Simulation summary

| formula | symmetry | system | experiment | method | remark | electron affinity (EA) [eV] |
|---|---|---|---|---|---|---|
| Sn2Ge2Se3S5 | - | sheet | - | HSE03 | doubtful | 5.49 |
| β-Si3N4 | P63/m | (0001) facet, 5.9 Å film | Si3N4 (amorphous): electron affinity 2.1 eV | LDA | - | 4.12 |